Computed values

r²SCAN predicts that La4MgZn2Al (space group R-3m, rhombohedral) has a NN La–Al separation of 3.21 Å, a NN La–Zn separation of 3.23 Å and a NN La–Mg separation of 3.35 Å.

r²SCAN gives Ba2MgNiIn6 (space group R-3m, rhombohedral) a NN Ni–In separation of 2.52 Å, a NN Mg–In separation of 2.91 Å and a NN Ba–In separation of 3.81 Å.

r2SCAN+rVV10 gives RbNaHgCl4 (space group P21/m, monoclinic) a NN Hg–Cl separation of 2.40 Å, a NN Na–Cl separation of 2.70 Å and a NN Rb–Cl separation of 3.26 Å.

r2SCAN+rVV10 gives CsHgAmSe3 (space group Cmcm, orthorhombic) a NN Hg–Se separation of 2.61 Å, a NN Am–Se separation of 2.95 Å and a NN Cs–Se separation of 3.58 Å.

r²SCAN predicts that TaPt6Zn (space group P4/mmm, tetragonal) has a Pt–Pt nearest-neighbor distance of 2.76 Å, a NN Ta–Pt separation of 2.76 Å and a NN Pt–Zn separation of 2.79 Å.

r2SCAN+rVV10 gives RbKAgCl3 (space group P21/m) a NN Ag–Cl separation of 2.53 Å, a NN K–Cl separation of 3.03 Å and a NN Rb–Cl separation of 3.19 Å.

r2SCAN+rVV10 predicts that NaInGeS3 (space group P21/m, monoclinic) has a NN Ge–S separation of 2.39 Å, a NN In–S separation of 2.62 Å and a NN Na–S separation of 2.82 Å.

r2SCAN+rVV10 gives AuBr (space group P42/ncm) a NN Au–Br separation of 2.48 Å.